When the reaction N-H* + Mo(C6H6)2 → N-Mo(C6H6)(C6H6·H)* on amorphous Si3N4 with 4.3×10¹⁴ cm⁻² NH2 and 4.3×10¹⁴ cm⁻² NH (10 Pa gas pressure, 1.16 nm² cell) is calculated with transition-state theory on ωB97M-V//r2SCAN+rVV10 (remark: r2SCAN+rVV10 missed its lab check on sticking probabilities; a lower path may exist; a structure isn't fully relaxed; an approximate top, which may be no true saddle; its edge-sharing tetrahedra may be unusually reactive; one patch of a glass that a learned potential made; the product can fall back, so it assumes a further step that takes 1 s; the slab has a lower form), the log10 of the net rate per site in s⁻¹ at 150 °C, ignoring competing reactions is -19.4, the log10 of the net rate per site in s⁻¹ at 250 °C, ignoring competing reactions is -18.4, the log10 of the net rate per site in s⁻¹ at 350 °C, ignoring competing reactions is -17.6 and the log10 of the net rate per site in s⁻¹ at 450 °C, ignoring competing reactions is -17.1.

When the reaction [C4H9S]* + Hf(NMe2)4 → NMe2* + [C4H9S]Hf(NMe2)3* (Hf(NMe2)4 = tetrakis(dimethylamido)hafnium) at a full inhibitor layer of diethyl sulfide (bound by Et2S → C4H9S* + ½ H2; 2.7 per nm²) on Cu (111), bare (10 Pa gas pressure, 1.48 nm² cell) is calculated with transition-state theory on rev-vdW-DF2//r2SCAN+rVV10 (remark: not checked against measurements; the product can fall back, so it assumes a further step that takes 1 s; with estimated vibrations), the log10 of the net rate per site in s⁻¹ at 150 °C, ignoring competing reactions is -30.6, the log10 of the net rate per site in s⁻¹ at 250 °C, ignoring competing reactions is -28.3 and the log10 of the net rate per site in s⁻¹ at 350 °C, ignoring competing reactions is -26.7.

When the reaction O-H* + TaCl5 → O-TaCl4* + HCl at a full inhibitor layer of (dimethylamino)trimethylsilane (bound by SiMe3(NMe2) + H* → SiC3H9* + C2H7N; 2.8 per nm²), less one molecule per cell, on OH-terminated amorphous SiO2 (4.1 OH nm⁻²) (10 Pa gas pressure, 1.45 nm² cell) is calculated with transition-state theory on ωB97M-V//r2SCAN+rVV10 (remark: not checked against measurements; one patch of a glass that a learned potential made; the slab has a lower form; with estimated vibrations), the log10 of the net rate per site in s⁻¹ at 250 °C, ignoring competing reactions is 0.0, the log10 of the net rate per site in s⁻¹ at 400 °C, ignoring competing reactions is -0.1 and the log10 of the net rate per site in s⁻¹ at 550 °C, ignoring competing reactions is -0.2.

When the reaction Hf(MeCp)2Me(OMe) → Hf(MeCp)2(OMe)* + Me* (Hf(MeCp)2Me(OMe) = methoxo(methyl)bis(methylcyclopentadienyl)hafnium) at a full inhibitor layer of 3-hexyne (bound by hexyne → C6H9* + ½ H2; 3.4 per nm²), less one molecule per cell, on W (110), bare (10 Pa gas pressure, 1.48 nm² cell) is calculated with transition-state theory on optB88-vdW//r2SCAN+rVV10 (remark: not checked against measurements; from a constrained structure, not a true saddle; the product can fall back, so it assumes a further step that takes 1 s; with estimated vibrations), the log10 of the net rate per site in s⁻¹ at 150 °C, ignoring competing reactions is -21.0, the log10 of the net rate per site in s⁻¹ at 250 °C, ignoring competing reactions is -20.3 and the log10 of the net rate per site in s⁻¹ at 350 °C, ignoring competing reactions is -19.8.

When the reaction O-H* + AlMe2(OiPr) → O-AlMe2* + iPrOH (AlMe2(OiPr) = isopropoxodimethylaluminium) at a full inhibitor layer of aniline (bound by aniline + OH* → C6H6N* + H2O; 4.5 per nm²) on amorphous Al2O3 with 7.2 OH per nm² (1.11 nm² cell, gas at 10 Pa) is calculated with transition-state theory on rev-vdW-DF2//r2SCAN+rVV10 (remark: not checked against measurements; a higher saddle may lie on the way; one patch of a glass that a learned potential made; the slab has a lower form; with estimated vibrations), the log10 of the net rate per site in s⁻¹ at 150 °C, ignoring competing reactions is -35.1, the log10 of the net rate per site in s⁻¹ at 250 °C, ignoring competing reactions is -28.9 and the log10 of the net rate per site in s⁻¹ at 350 °C, ignoring competing reactions is -24.7.

When the reaction [C5H13O2Si]* + Ru(tmm)(CO)3 → [C5H13O2Si]Ru(tmm)(CO)2* + CO (Ru(tmm)(CO)3 = tricarbonyl(trimethylenemethane)ruthenium) at a full inhibitor layer of trimethoxy(propyl)silane (bound by Si(nPr)(OMe)3 + H* → SiC5H13O2* + CH4O; 2.5 per nm²) on OH-terminated amorphous HfO2 (6.7 OH nm⁻²) (10 Pa gas pressure, 1.19 nm² cell) is calculated with transition-state theory on optB88-vdW//r2SCAN+rVV10 (remark: not checked against measurements; one patch of a glass that a learned potential made; with estimated vibrations), the log10 of the net rate per site in s⁻¹ at 150 °C, ignoring competing reactions is -13.9, the log10 of the net rate per site in s⁻¹ at 250 °C, ignoring competing reactions is -11.3 and the log10 of the net rate per site in s⁻¹ at 350 °C, ignoring competing reactions is -9.6.

When the reaction [C2H5O]* + MoCl5 → Cl* + [C2H5O]MoCl4 at a full inhibitor layer of ethanol (bound by EtOH → C2H5O* + ½ H2; 6.7 per nm²), less one molecule per cell, on clean TiN(100) surface (10 Pa gas pressure, 1.78 nm² cell) is calculated with transition-state theory on r2SCAN+rVV10 (remark: not checked against measurements; no saddle was found; the adsorbed product is only the whole precursor, with a bridging ligand; the products lie above the transition state; with estimated vibrations), the log10 of the net rate per site in s⁻¹ at 250 °C, ignoring competing reactions is -6.1, the log10 of the net rate per site in s⁻¹ at 400 °C, ignoring competing reactions is -0.1 and the log10 of the net rate per site in s⁻¹ at 550 °C, ignoring competing reactions is 3.5.

We ran transition-state theory on optB88-vdW//r2SCAN+rVV10 on the reaction Ru(chd)(CO)3 → Ru(chd)(CO)3* (between the inhibitors; Ru(chd)(CO)3 = tricarbonyl(1,3-cyclohexadiene)ruthenium) at a full inhibitor layer of 3-hexyne (bound by hexyne → C6H9* + ½ H2; 3.2 per nm²), less one molecule per cell, on Ru (0001), bare (10 Pa gas pressure, 1.57 nm² cell) (remark: not checked against measurements; from a constrained structure, not a true saddle; other bonds change too; the inhibitors move aside, over an unknown barrier; the top may be a constrained point on the way into the layer; with estimated vibrations) and found that its log10 of the net rate per site in s⁻¹ at 150 °C, ignoring competing reactions is -3.1, its log10 of the net rate per site in s⁻¹ at 250 °C, ignoring competing reactions is -3.2 and its log10 of the net rate per site in s⁻¹ at 350 °C, ignoring competing reactions is -3.3.

When the reaction Mo(CO)6 → Mo(CO)5* + CO* at a full inhibitor layer of methanethiol (bound by MeSH → CH3S* + ½ H2; 7.8 per nm²), less one molecule per cell, on Mo (110), bare (10 Pa gas pressure, 1.54 nm² cell) is calculated with transition-state theory on r2SCAN+rVV10 (remark: not checked against measurements; from a constrained structure, not a true saddle; other bonds change too; the inhibitors move aside, over an unknown barrier; with estimated vibrations), the log10 of the net rate per site in s⁻¹ at 150 °C, ignoring competing reactions is -16.0, the log10 of the net rate per site in s⁻¹ at 250 °C, ignoring competing reactions is -13.6 and the log10 of the net rate per site in s⁻¹ at 350 °C, ignoring competing reactions is -12.0.